First-principles data

At the r2SCAN meta-GGA level, La3Ag9Al2 in Immm shows a real permittivity ε′ at 633 nm of -11 and an ε″(633 nm) of 16.
At the r2SCAN meta-GGA level, PPtS2Y4 in P2/m shows a stiffness matrix element C46 of 18.7 GPa.
According to r2SCAN meta-GGA, Co3MoTi4 in P4/mmm has a reflection dip wavelength λ_dip of 600 nm and a reflectance R(λ_dip) of 52 %.
At the r2SCAN meta-GGA level, Mg2NbPd3Sb3 in Cc shows an electric field gradient (EFG) V_zz at niobium nuclei of -1.55 ×10²¹ V/m², a η_Q(Nb) of 0.33, a Nb quadrupolar coupling constant C_Q (absolute value) of 12.0 MHz and a highest-frequency Nb NQR line of 1.98 MHz.